DFT results

the reaction acac* + N2H4* → Hacac* + NH2NH* on Ru(10-11), Hacac: acetylacetone (enol), acac: acetylacetonate | rev-vdW-DF2 (remark: this method missed its lab check; the barrier may be too low, as DFT didn't follow the whole path) | activation barrier from reactants adsorbed at infinite separation 0.84 eV
elementary step cyclo[CH(O)CHCHCHCHCH]* + O* -> cyclo[CCH(O)CHCHCHCH]* + OH* on the Mo(111) surface | optB88-vdW//rev-vdW-DF2 (remark: the same calculation in rev-vdW-DF2 missed its lab check) | activation barrier from reactants adsorbed at infinite separation 1.45 eV
elementary step cyclo[CCCH2CH2CHCHCH2CH]* + O* -> cyclo[CCCH2CHCHCHCH2CH]* + OH* on the Rh(211) surface | r2SCAN+rVV10//rev-vdW-DF2 (remark: the same calculation in rev-vdW-DF2 missed its lab check; the slab's lower magnetic state isn't used) | activation barrier from reactants adsorbed at infinite separation 1.51 eV